{"formula": "RaAlGeH", "sg": "P3m1", "xc": "r2SCANh", "theoretical lowest direct bandgap [eV]": 1.72, "volumetric mass density [g/cc]": 5.94}
{"formula": "VPSe₃", "sg": "C2/m", "xc": "r2SCAN", "theoretical lowest direct bandgap [eV]": 1.53}
{"formula": "LiCaAs", "sg": "Pnma", "xc": "HSE06", "theoretical lowest direct bandgap [eV]": 1.69}
{"formula": "La₂TiVO₆", "sg": "R3̄", "xc": "HSE06", "theoretical lowest direct bandgap [eV]": 2.01, "volumetric mass density [g/cc]": 6.42}
{"formula": "Be₂Al₂O₅", "sg": "C2/m", "xc": "HSE06", "theoretical lowest direct bandgap [eV]": 8.03, "volumetric mass density [g/cc]": 3.38, "decomposition energy ΔEd (compound minus competing phases) [meV/atom]": 258}
{"formula": "RbPbI3", "sg": "Pnma", "xc": "r2SCAN+rVV10", "theoretical lowest direct bandgap [eV]": 2.82}
{"formula": "CaHgF4", "sg": "Cmmm", "xc": "HSE06", "theoretical lowest direct bandgap [eV]": 4.53, "volumetric mass density [g/cc]": 5.31, "decomposition energy ΔEd (compound minus competing phases) [meV/atom]": 30}
{"formula": "NaGaSi₂N₄", "sg": "Pc", "xc": "HSE06", "theoretical lowest direct bandgap [eV]": 4.29}
{"formula": "CsCl2", "sg": "P42/nmc", "xc": "r2SCAN", "theoretical lowest direct bandgap [eV]": 1.79}
{"formula": "Sn₃Ir₂Te₃", "sg": "R3̄", "xc": "HSE06", "theoretical lowest direct bandgap [eV]": 0.60}
{"formula": "I₇Cl", "sg": "P1", "xc": "HSE06", "theoretical lowest direct bandgap [eV]": 2.01}
{"formula": "MgMn₂MoO₆", "sg": "R3", "xc": "HSE06", "theoretical lowest direct bandgap [eV]": 1.79}